D03 GaFe3, Mn_Ga, site fraction 1/8; GGA-PBEsol; density of states within about 0.4 eV of the Fermi level 1.036 states/eV per atom; spin polarisation near the Fermi level -10.29 %; net spin moment of the cell 47.65 μB; largest spin moment on one atom 2.486 μB
Co3NiCu3 (I4mm); EAM (force field); elastic constant C44 92.80 GPa; Poisson's ratio (Hill average) 0.309; longitudinal speed of sound in a polycrystal 5.066 km/s; transverse speed of sound in a polycrystal 2.662 km/s; elastic Debye temperature 393.6 K
Nb2Sb12Te21 (R-3), far pair; r2SCAN meta-GGA; net spin moment of the cell 4 μB; largest spin moment on one atom 1.549 μB
BaBe2N2 (I4/mcm), neutral Be interstitial, 30-atom cell, from the pure elements; SevenNet-0+D3(BJ) (machine-learned potential); formation energy 2.17 eV
RhCdF6 (R-3, No. 148), neutral V_F, cell size N_atoms = 32; r2SCAN+D3(BJ); net spin moment of the cell 3 μB; largest spin moment on one atom 0.602 μB
(110) GaZn2Y3 surface (P4/mmm, No. 123), 5.0 Å thin film; GGA-PBEsol; work function 3.42 eV
(100) In5Ir2Ba surface (Immm, No. 71), 10.9 Å thin film; HSE06 hybrid DFT (remark: doubtful: it includes the strain energy of another functional's geometry); surface energy 0.92 J/m2
(010) AgPd3Te surface (P21/m, No. 11), 9.4 Å thin film; WC; work function 4.64 eV
Al8Fe4La (C2/m, No. 12), Zn_Al (10-fold site), site fraction 1/16; GGA-PBEsol; density of states within about 0.4 eV of the Fermi level 0.637 states/eV per atom; spin polarisation near the Fermi level -30.58 %; net spin moment of the cell 11.75 μB; largest spin moment on one atom 1.629 μB
CuAs2Se (P3m1, No. 156), Li_Cu, site fraction 1/9; DFT-LDA; density of states within about 0.4 eV of the Fermi level 0.497 states/eV per atom
RuCo2Ni2Al5 (Cm), Ag substituting for Co (14-fold site), 1 in 6; PET-OMat-S (machine-learned potential); substitution energy 1.45 eV
CdZnO2 (Cmc21), (010) surface, 12.6 Å film; HSEsol; calculated smallest direct gap 1.236 eV